Simulation summary

* the reaction AlHCl* → AlCl* + H* on Al-terminated θ-CuAl2(001): r2SCAN+rVV10//rev-vdW-DF2 (remark: this method puts whole depositions too far uphill) energy change of the surface reaction, each species adsorbed on its own 0.45 eV
* Σ37 (743)[-111] symmetric tilt grain boundary in bcc Nb: r²SCAN (remark: not checked against measurements) bulk cleavage energy on the grain boundary planes 4.99 J m-2
* free-standing Hf0.5Zr0.5O2 slab (parent phase: polar orthorhombic Pca21, orientation: (111), cation layers: 5), polar axis c, Hf and Zr in alternate planes, with 4 × (O added as a peroxide) on each face per 45 Å² cell: r2SCAN+rVV10 (remark: not checked against measurements) E_rel of the parent crystal (reference: bulk monoclinic P21/c) 38.7 meV per cation, vacuum level difference between the polar faces (positive minus negative) -1.11 eV, ionization energy shift with respect to the bare film (referenced to the bulk band edge, average of both faces) 0.71 eV
* α-cristobalite SiO2(101) with 4.9 single silanols per nm², reaction O-H* + Hf(OMe)4 → O-Hf(OMe)3* + MeOH (first ligand exchange), 1.63 nm² cell: r2SCAN+rVV10 change in activation energy on including ZPE, with the adsorbed state as the initial state -0.04 eV, zero-point energy correction to the transition-state energy relative to the separated reactants -0.01 eV, ZPE correction to the adsorption energy of the unreacted adsorbed state 0.02 eV, difference in zero-point energy between the separated products and the separated reactants (products minus reactants) 0.00 eV